{"compound": "O-site vacancy in an amorphous InGaZnO4 model cooled at 3 K/ps", "system": "mean over samples", "method": "hybrid DFT (HSE06)", "remark": "a learned potential made the glass; not checked against measurements; the RPA puts such levels lower in energy; some of its traps are shallow in r2SCAN, and may ionise in a larger cell", "thermodynamic (+2/0) level measured downwards from the conduction band minimum, with the site optimized separately for each charge state [eV]": -0.22}